DFT results

## SrCaSe2 (P4/nmm), interstitial Se
HSE06 hybrid DFT results
charge-state transition level (2+/+) referenced to the VBM: 0.01 eV
charge-state transition level (2+/+) under the CBM: 2.99 eV
charge-state transition level (+/0) referenced to the VBM: 0.25 eV
charge-state transition level (+/0) under the CBM: 2.74 eV

## orthorhombic Sr(N3)2(001) surface (No. 70), top layer a half-occupied layer of N, then Sr, from the bulk band edges
HSE06 hybrid DFT results
E_vac − E_VBM: 8.2 eV

## orthorhombic perovskite TbFeO3(001) surface, top layer 2 O, then O, from the bulk band edges
r2SCAN+U results
remark: 4f levels left out
electron affinity: 3.3 eV

## tetragonal As2O5, carbon-for-oxygen substitution (CO), 8b site (0.02, 0.76, 0.67)
HSE06 hybrid DFT results
remark: further charges may be stable
charge-state transition level (0/2-) referenced to the VBM: 3.12 eV
charge-state transition level (0/2-) under the CBM: 0.57 eV

## ZnTe0.378S0.622 (No. 216), random solid solution
HSE06 hybrid DFT results
calculated Eg: 2.2 eV

## tetragonal LaOF, neutral vacant oxygen site (VO), O-rich chemical potentials
r2SCAN meta-GGA results
defect formation energy without geometry optimisation: 7.21 eV
ΔM_tot: 0.0 μ_B

## monoclinic ordered BeSnAs1.5P0.5 (No. 5), hydrogen interstitial (H_i)
r2SCAN with HSE06 band edges results
ZPL of the conduction-band-to-defect transition (initial charge state 0): 0.77 eV
relaxation energy for electron capture in charge state 0: 0.29 eV
average phonon energy for electron capture in charge state 0: 88 meV
classical barrier height Eb for radiationless electron capture at defect charge 0: 0.20 eV
peak photon energy emitted if electron capture by the 0 charge state is radiative: 0.48 eV
full width at half maximum of the emission band at room temperature for electron capture at charge 0: 0.39 eV

## Zn2Si2As3P (C2), Co on Zn's site
r2SCAN with HSE06 band edges results
unpaired electron count at charge 0: 3
unpaired electron count at charge -1: 2

## Ge (P43212), (100) surface, ending in Ge over Ge, Ge and Ge, from the bulk band edges
HSE06 hybrid DFT results
E_vac − E_VBM: 5.0 eV
measured: Ge (Fd-3m): ionisation energy 4.8 eV (300 K, photoelectric threshold)

## cubic ZnMo2O4 (No. 227)
r2SCAN+U results
magnetic moment per atom: 0.0 μ_B/atom

## orthorhombic SrHfO3 (No. 62), nitrogen-for-oxygen substitution (NO), 8d site (0.22, 0.54, 0.72)
r2SCAN with HSE06 band edges results
remark: further charges may be stable
unpaired electron count at charge +2: 1
unpaired electron count at charge 0: 1
unpaired electron count at charge -1: 0.00

## rutile GeO2, sulfur-for-oxygen substitution (SO)
HSE06 hybrid DFT results
charge-state transition level (+/0) referenced to the VBM: 1.34 eV
charge-state transition level (+/0) under the CBM: 2.39 eV